DFT results

Calculations on HgMnSi (F-43m) with r2SCAN (remark: not the ground state) yield a density of states within about 0.2 eV of the Fermi level of 0.296 states/eV per atom, a mean Fermi velocity of 6.610 10⁵ m/s, a spin polarisation near the Fermi level of -5.74 % and a largest spin moment on one atom of 4.326 μB.
Calculations on beta-titanium with r2SCAN yield a density of states within about 0.2 eV of the Fermi level of 2.208 states/eV per atom, a mean Fermi velocity of 2.965 10⁵ m/s and an energy relative to the fcc structure of 65.10 meV/atom.
With PBE, we obtain for W2GeSi3 (Amm2, No. 38) (remark: doubtful: the k-mesh, or the interpolation on it, may be too coarse) a density of states within about 0.2 eV of the Fermi level of 0.128 states/eV per atom.
Calculations on Si5C4Sn (R3m, No. 160) (pressure: 3 GPa) with GFN1-xTB (tight binding) yield a density of states within about 0.2 eV of the Fermi level of 0.135 states/eV per atom.